Computed values

delafossite AlCuO2 in R-3m | r2SCAN+rVV10 (remark: no self-trapped carrier was found) | EST(h⁺): 0.00 eV
gahnite (Al2ZnO4) | r2SCAN meta-GGA | EST(h⁺): 0.22 eV | depth of the hole polaron level: 0.99 eV
BaSr4O5 (barium strontium oxide) in I4/m | r2SCAN meta-GGA (remark: no self-trapped carrier was found) | EST(h⁺): 0.00 eV
PON in P-4 | r2SCAN meta-GGA | EST(h⁺): 0.75 eV | depth of the hole polaron level: 1.76 eV
SrO2 (strontium oxide) in I4/mmm | r2SCAN meta-GGA | EST(h⁺): 1.02 eV | depth of the hole polaron level: 2.88 eV
RbMgInF6 in F-43m | r2SCAN meta-GGA | EST(h⁺): 1.40 eV | depth of the hole polaron level: 3.31 eV
RbTlMg2F6 (rubidium thallium magnesium fluoride) in Fm-3m | r2SCAN meta-GGA | EST(h⁺): 0.97 eV | depth of the hole polaron level: 2.41 eV
Cs2SiF6 in Fm-3m | r2SCAN meta-GGA | EST(h⁺): 1.73 eV | depth of the hole polaron level: 5.88 eV
pretulite (ScPO4) | r2SCAN meta-GGA | EST(h⁺): 0.40 eV | depth of the hole polaron level: 1.37 eV
rock-salt CsCl in Fm-3m | r2SCAN+rVV10 | EST(h⁺): 0.97 eV | depth of the hole polaron level: 3.14 eV
Cs2Sn2O3 (cesium tin oxide) in Pnma | r2SCAN meta-GGA | EST(h⁺): 0.43 eV | depth of the hole polaron level: 1.17 eV
AlGaSiO5 in P-1 | r2SCAN meta-GGA | EST(h⁺): 0.67 eV | depth of the hole polaron level: 2.26 eV
calcite-type ScBO3 | r2SCAN meta-GGA | EST(h⁺): 0.73 eV | depth of the hole polaron level: 1.99 eV
LuAlO3 in Pnma | r2SCAN+rVV10 | EST(h⁺): 0.44 eV | depth of the hole polaron level: 1.33 eV
K2MgCl4 in I4/mmm | r2SCAN meta-GGA | EST(h⁺): 1.11 eV | depth of the hole polaron level: 3.01 eV
Cs4Li3F7 (cesium lithium fluoride) in P321 | r2SCAN meta-GGA | EST(h⁺): 1.30 eV | depth of the hole polaron level: 4.30 eV